compound  space group  case  functional  electron affinity (EA) [eV]
Hf2N2Se  Immm, orthorhombic  (100) surface, 12.4 Å slab  HSE06  2.93
CsAuC2  P4/mmm, tetragonal  (110) surface, 16.7 Å slab  PBEsol  2.96
In3P2As  Pmn21, orthorhombic  (100) surface, 8.4 Å slab  r2SCAN+D4+SOC  3.88
InSnBr3  R-3, rhombohedral  (10-10) surface, 8.9 Å slab  PBEsol  3.22